compound & space group & system & functional & result \\
\hline
monoclinic LaScGe₂O₇ & C2 & neutral O-site vacancy (V_{O}) (site 2 of 4), vs. pure elements, 33 atoms/cell & MACE-MPA-0 (machine-learned potential) & E_f 3.80 eV \\
RhFeNi2O6 & R3 & neutral Fe-on-Rh antisite, 40-atom cell & AK13 & net spin magnetisation per cell 33 μ_B; maximum local spin moment 4.099 μ_B \\
tetragonal La₃Sn₄Bi & I4/mcm & neutral Bi-site vacancy (V_{Bi}), vs. pure elements, 32 atoms/cell & r2SCAN & E_f 1.80 eV \\
Na4Zn2TiSnS2Se6 & Cm & - & HSE06 & theoretical band gap 1.63 eV \\